Computed values

## Ga$_{2}$O$_{3}$ in the amorphous phase, Ga atom (bonded to 5 O at 1.86 to 2.13 Å), pristine structure from quench run 7
HSE06 on r²SCAN geometries results
remark: such values missed their lab check; a learned potential made the glass
⁷¹Ga quadrupolar coupling constant C_Q: 12.3 MHz

## amorphous Ga-Zn oxide (Ga:Zn = 2:1), Ga atom (bonded to 5 O; 2.70 Å from the defect) at interstitial H (charge -1; as a hydroxyl; nearest metals Ga at 2.4 Å, Zn at 2.5 Å, Zn at 2.6 Å, Zn at 2.6 Å and Ga at 2.7 Å)
r2SCAN meta-GGA results
remark: such values missed their lab check; a learned potential made the glass; metals trap two of the electrons; includes a lasting rearrangement of the glass
⁷¹Ga quadrupolar coupling constant C_Q: -10.0 MHz
electric field gradient asymmetry parameter: 0.59

## a-InGaZnO (In:Ga:Zn = 2:3:1), Ga atom (bonded to 4 O; 3.70 Å from the defect) at interstitial H (charge +1; as a hydroxyl; nearest metals Ga at 2.5 Å, In at 2.7 Å, In at 2.9 Å, Zn at 3.1 Å and Ga at 3.1 Å)
r2SCAN meta-GGA results
remark: such values missed their lab check; a learned potential made the glass
⁷¹Ga quadrupolar coupling constant C_Q: -13.5 MHz
electric field gradient asymmetry parameter: 0.25

## amorphous Ga-Zn oxide (Ga:Zn = 5:1), Ga atom (bonded to 4 O; 3.42 Å from the defect) at interstitial H (charge +1; as a hydroxyl; nearest metals Ga at 2.5 Å, Ga at 2.5 Å, Ga at 2.8 Å, Zn at 3.1 Å and Zn at 3.3 Å)
HSE06 on r²SCAN geometries results
remark: such values missed their lab check; a learned potential made the glass
⁷¹Ga quadrupolar coupling constant C_Q: 21.4 MHz

## amorphous In-Ga oxide (In:Ga = 1:5), Ga atom (bonded to 5 O at 1.87 to 2.11 Å), defect-free, quenched sample 6
HSE06 on r²SCAN geometries results
remark: such values missed their lab check; a learned potential made the glass
⁷¹Ga quadrupolar coupling constant C_Q: 13.5 MHz

## a-InGaO (In:Ga = 1:2), Ga atom (bonded to 5 O; to 4 O without the defect; 3.81 Å from the defect) at interstitial H (charge +1; as a hydroxyl; nearest metals Ga at 2.5 Å, Ga at 2.6 Å, Ga at 2.8 Å, Ga at 2.9 Å and In at 3.1 Å)
LAK on r²SCAN geometries results
remark: such values missed their lab check; a learned potential made the glass; includes a lasting rearrangement of the glass
⁷¹Ga quadrupolar coupling constant C_Q: -17.0 MHz

## a-InGaZnO (In:Ga:Zn = 1:4:1), Ga atom (bonded to 4 O at 1.84 to 1.85 Å), pristine structure from quench run 4
r2SCAN meta-GGA results
remark: such values missed their lab check; a learned potential made the glass
⁷¹Ga quadrupolar coupling constant C_Q: 11.0 MHz
electric field gradient asymmetry parameter: 0.47

## a-InGaZnO (In:Ga:Zn = 1:2:1), Ga atom (bonded to 4 O; 3.47 Å from the defect) at an O vacancy holding one H (charge -1; as H on metal; the missing O was bonded to 1 In and 2 Ga; nearest metals Ga at 1.7 Å, Ga at 2.1 Å, Ga at 2.5 Å, In at 3.2 Å and In at 3.4 Å)
r2SCAN meta-GGA results
remark: such values missed their lab check; a learned potential made the glass; metals trap two of the electrons, and in HSE06 such forms are almost never as stable as charge +1; includes a lasting rearrangement of the glass
⁷¹Ga quadrupolar coupling constant C_Q: 17.4 MHz
electric field gradient asymmetry parameter: 0.23

## a-GaZnO (Ga:Zn = 1:1), Ga atom (bonded to 5 O; 3.97 Å from the defect) at an O vacancy holding two H (charge +2; as one H on metal and a hydroxyl; the missing O was bonded to 2 Ga and 1 Zn; nearest metals Ga at 1.5 Å, Zn at 2.4 Å, Ga at 2.5 Å, Zn at 3.1 Å and Zn at 3.3 Å)
LAK on r²SCAN geometries results
remark: such values missed their lab check; a learned potential made the glass
⁷¹Ga quadrupolar coupling constant C_Q: 22.2 MHz

## a-InGaO (In:Ga = 2:1), Ga atom (bonded to 4 O; 3.37 Å from the defect) at interstitial H (charge -1; as H on metal; nearest metals Ga at 1.6 Å, In at 2.5 Å, In at 2.8 Å, In at 3.0 Å and Ga at 3.2 Å)
r2SCAN meta-GGA results
remark: such values missed their lab check; a learned potential made the glass; usually not the lowest form at this charge
⁷¹Ga quadrupolar coupling constant C_Q: 27.5 MHz
electric field gradient asymmetry parameter: 0.71